First-principles data

TiAg3 (I4/mmm) / r2SCAN / electronic DOS in a window of about ±0.2 eV centered on the Fermi energy: 0.583 states/eV per atom / avg. Fermi velocity vF: 3.527 10⁵ m/s / spin polarisation in the vicinity of the Fermi level: 28.37 % / arithmetic mean of the Voigt and Reuss shear moduli: 41.51 GPa / VRH-averaged elastic modulus E: 111.0 GPa / C11: 150.0 GPa
FeLa2Te (R-3m, rhombohedral) / PBEsol+SOC / electronic DOS in a window of about ±0.2 eV centered on the Fermi energy: 1.566 states/eV per atom / maximum local spin moment: 2.074 μ_B / largest magnitude of the atomic orbital moment μL: 0.116 μ_B
SrCoSb (P63/mmc), on the lattice of SrPdSb / PBEsol / electronic DOS in a window of about ±0.2 eV centered on the Fermi energy: 1.671 states/eV per atom / spin polarisation in the vicinity of the Fermi level: -76.09 % / arithmetic mean of the Voigt and Reuss shear moduli: 23.31 GPa / VRH-averaged elastic modulus E: 58.13 GPa / C11: 78.06 GPa / C12: 24.70 GPa
Ni7Nb (Fm-3m, cubic) / PBEsol (remark: doubtful) / electronic DOS in a window of about ±0.2 eV centered on the Fermi energy: 1.332 states/eV per atom / spin polarisation in the vicinity of the Fermi level: -13.37 % / maximum local spin moment: 0.197 μ_B
Ag3Ir4W (I4/mmm, tetragonal) / r²SCAN+rVV10 / electronic DOS in a window of about ±0.2 eV centered on the Fermi energy: 0.898 states/eV per atom
AlCuPt (Imma, orthorhombic), pressure: 5 GPa / rev-vdW-DF2 / electronic DOS in a window of about ±0.2 eV centered on the Fermi energy: 0.373 states/eV per atom
GaZnTi2 (P4/mmm, tetragonal), biaxial ε∥ = +1.2%, (001) plane / PBEsol / electronic DOS in a window of about ±0.2 eV centered on the Fermi energy: 0.898 states/eV per atom / avg. Fermi velocity vF: 2.471 10⁵ m/s / energy relative to the unstrained structure: 1.269 meV atom⁻¹ / average in-plane normal stress (+ tensile, − compressive): 1.289 GPa
Sn4Pt (Ccce, orthorhombic) / r2SCAN / electronic DOS in a window of about ±0.2 eV centered on the Fermi energy: 0.284 states/eV per atom
Cr4Al3 (I4/mmm), -0.8% biaxial strain in the (001) plane / r2SCAN (remark: doubtful) / electronic DOS in a window of about ±0.2 eV centered on the Fermi energy: 0.215 states/eV per atom / spin polarisation in the vicinity of the Fermi level: 71.84 % / maximum local spin moment: 2.529 μ_B / energy relative to the unstrained structure: 1.471 meV atom⁻¹ / average in-plane normal stress (+ tensile, − compressive): -2.239 GPa
AlRh6Zr (P4/mmm, tetragonal) / r2SCAN / electronic DOS in a window of about ±0.2 eV centered on the Fermi energy: 0.735 states/eV per atom
PtCo3B2 (Fmm2) / LDA / electronic DOS in a window of about ±0.2 eV centered on the Fermi energy: 1.231 states/eV per atom / spin polarisation in the vicinity of the Fermi level: -53.90 % / maximum local spin moment: 0.872 μ_B
CuRu2Ti3 (P-3m1, trigonal), with the lattice vectors of Ti3Co2Cu / PBEsol / electronic DOS in a window of about ±0.2 eV centered on the Fermi energy: 0.576 states/eV per atom
InAg3AuNi (P-6m2, hexagonal) / LDA / electronic DOS in a window of about ±0.2 eV centered on the Fermi energy: 0.439 states/eV per atom
SnAlLiSc (Pmmm, orthorhombic) / r2SCAN / electronic DOS in a window of about ±0.2 eV centered on the Fermi energy: 0.269 states/eV per atom / avg. Fermi velocity vF: 7.080 10⁵ m/s / arithmetic mean of the Voigt and Reuss shear moduli: 53.83 GPa / VRH-averaged elastic modulus E: 126.8 GPa / Poisson's ratio (Hill): 0.178 / polycrystalline P-wave velocity: 5.649 km s⁻¹
ε-tungsten hemicarbide, biaxial ε∥ = +2%, (11-20) plane / rSCAN / electronic DOS in a window of about ±0.2 eV centered on the Fermi energy: 0.572 states/eV per atom / energy relative to the unstrained structure: 18.46 meV atom⁻¹ / average in-plane normal stress (+ tensile, − compressive): 11.53 GPa
In4BP2Sb3 (C2, monoclinic) / optB88-vdW / electronic DOS in a window of about ±0.2 eV centered on the Fermi energy: 0.428 states/eV per atom